| Compound | Case | Theory | Remark | Result |
|---|---|---|---|---|
| H-terminated Si(111) with one H per top-layer Si atom | etch step (*Si)SiF3 + F2(g) → *SiF + SiF4(g) (F2 breaking the last Si-Si back bond; once the site has reacted with 2 HF), 1.15 nm² slab cell | r2SCAN+rVV10 | not checked against measurements | ΔE (separated reactants → separated products) -8.12 eV |
| H* + Ru(CH3)Cl(CO)3* → CH4* + RuCl(CO)3* on Al-terminated RuAl(100) | - | optB88-vdW//rev-vdW-DF2 | this method puts whole depositions too far uphill | ΔEr (each adsorbed species calculated separately) -0.78 eV |